Computed values

Formula & Symmetry & Case & Theory & Remark & Result \\
\hline
InP & F-43m & Si on P's site at the perfect screw dislocation, Burgers vector 1/2⟨110⟩, line along ⟨110⟩, core structure: glide set, reconstructed with a double period, one defect per 16.7 Å of line & HSE06 on r2SCAN geometries & the same calculation in r2SCAN missed its lab check in Si; the core shifts or is rebuilt, so it depends on the defects' spacing & defect–dislocation binding energy at EF = EV + 0.55 eV, positive for attraction 1.26 eV; defect–dislocation binding energy at EF = EV + 1.25 eV, positive for attraction 0.66 eV \\
carborundum (SiC) & P63mc & substitutional W on the Si site at the Si-core 30° Shockley partial in the basal plane, 4H polytype, Burgers vector 1/3⟨1-100⟩, line along ⟨11-20⟩, glide plane (0001), core structure: glide set, with its core atoms paired along the line, one defect per 12.3 Å of line & r2SCAN & this method missed its lab check in Si & defect–dislocation binding energy at EF = EV + 0.44 eV, positive for attraction 0.61 eV; defect–dislocation binding energy at EF = EV + 2.44 eV, positive for attraction 0.79 eV \\
gallium monoarsenide (GaAs) & F-43m & Au_Ga at the As core of the vacancy-type Frank partial, partial with b = 1/3⟨111⟩ bounding a (111) stacking fault, ξ ∥ ⟨110⟩, lowest-energy core of those found, 1 defect per 16.0 Å of line length & HSE06 on r2SCAN geometries & the same calculation in r2SCAN missed its lab check in Si; the clean core has a lower form, which was corrected for; the core shifts or is rebuilt, so it depends on the defects' spacing & Eb to the dislocation (Eb > 0 attractive), EF at midgap, q_core = 0, q_bulk = -1 2.01 eV; dislocation binding energy of the defect with charge +1, positive if attractive 2.56 eV; dislocation binding energy of the defect with charge 0, positive if attractive 2.33 eV; dislocation binding energy of the defect with charge -2, positive if attractive 1.10 eV \\
gallium mononitride (GaN) & P63mc & F interstitial at a threading edge dislocation, Burgers vector 1/3⟨11-20⟩, line along [0001], glide plane (1-100), core structure: 8 ring, one defect per 10.4 Å of line & r2SCAN & this method missed its lab check in Si; the clean core has a lower form, which was corrected for; the core shifts or is rebuilt, so it depends on the defects' spacing & defect–dislocation binding energy at EF = EV + 0.5 eV, positive for attraction 4.15 eV; defect–dislocation binding energy at EF = EV + 2.03 eV, positive for attraction 3.83 eV \\
Ag & Fm-3m & Mo on Ag's site at the 1/2⟨110⟩ edge dislocation, Burgers vector 1/2⟨110⟩, line along ⟨112⟩, glide plane (111), one defect per 9.9 Å of line & RPBE on PBEsol geometries & the same calculation in r2SCAN missed its lab check; relaxed with another moment than this method's; only the best place tried, as it's hardly bound or is repelled & defect–dislocation binding energy, positive for attraction -0.05 eV \\
Nb & Im-3m & Ru on Nb's site at the 1/2⟨111⟩ 71° mixed dislocation, Burgers vector 1/2⟨111⟩, line along ⟨111⟩, glide plane (110), one defect per 8.5 Å of line & r2SCAN on PBEsol geometries & this method missed its lab check in other metals & defect–dislocation binding energy, positive for attraction 0.16 eV \\
elemental silicon (Si) & Fd-3m & Ag_i at the undissociated 60° dislocation core, Burgers vector 1/2⟨110⟩, line along ⟨110⟩, glide plane (111), core structure: glide set, with a 5/7 ring and its core atoms paired along the line, one defect per 15.4 Å of line & dielectric-dependent r2SCAN hybrid on r2SCAN geometries & the same calculation in r2SCAN missed its lab check & dislocation binding energy of the defect with charge +1, positive if attractive 1.43 eV \\
platinum (Pt) & Fm-3m & Zn solute substituting for Pt at the edge dislocation with Burgers vector 1/2⟨110⟩, b = 1/2⟨110⟩, line direction ⟨112⟩, slip plane (111), defect spacing of 9.6 Å along the line & RPBE on PBEsol geometries & the same calculation in r2SCAN missed its lab check in other metals & defect–dislocation binding energy, positive for attraction 0.06 eV \\
aluminium arsenide (AlAs) & F-43m & Cu_i at the 30° As-core Shockley partial, Burgers vector 1/6⟨112⟩, line along ⟨110⟩, glide plane (111), core structure: glide set, with its core atoms paired along the line, one defect per 16.1 Å of line & HSE06 on r2SCAN geometries & the same calculation in r2SCAN missed its lab check in Si; includes the potential of a charged line, which depends on the cell & defect–dislocation binding energy at EF = EV + 0.68 eV, positive for attraction 0.30 eV; defect–dislocation binding energy at EF = EV + 1.34 eV, positive for attraction 1.62 eV \\
zinc monoxide (ZnO) & P63mc & O-site vacancy at the screw-type threading dislocation with Burgers vector c, b = [0001], u = [0001], lowest-energy core of those found, linear defect density 1/(10.4 Å) & dielectric-dependent r2SCAN hybrid on r2SCAN geometries & the same calculation in r2SCAN missed its lab check in Si & dislocation binding energy of the defect with charge +2, positive if attractive 2.52 eV \\
gallium(III) antimonide (GaSb) & F-43m & Zn_i at the 90° Ga-core Shockley partial, Burgers vector 1/6⟨112⟩, line along ⟨110⟩, glide plane (111), core structure: glide set, with the double-period reconstruction, one defect per 17.3 Å of line & HSE06 on r2SCAN geometries & the same calculation in r2SCAN missed its lab check in Si; an electronic state is unsure & dislocation binding energy of the defect with charge 0, positive if attractive 0.79 eV \\
aluminium antimonide (AlSb) & F-43m & Cu_Al at the Sb core of the 30° Shockley partial dislocation, Burgers vector 1/6⟨112⟩, line along ⟨110⟩, glide plane (111), core structure: glide set, with its core atoms paired along the line, one defect per 17.5 Å of line & HSE06 on r2SCAN geometries & the same calculation in r2SCAN missed its lab check in Si; includes the potential of a charged line, which depends on the cell & defect–dislocation binding energy at EF = EV + 0.14 eV, positive for attraction 0.90 eV; defect–dislocation binding energy at EF = EV + 1.01 eV, positive for attraction 0.62 eV \\
elemental tantalum (Ta) & Im-3m & substitutional Ni on the Ta site at the 1/2⟨111⟩ 71° mixed dislocation, b = 1/2⟨111⟩, line direction ⟨111⟩, slip plane (110), defect spacing of 8.5 Å along the line & RPBE on PBEsol geometries & the same calculation in r2SCAN missed its lab check & defect–dislocation binding energy, positive for attraction 0.92 eV \\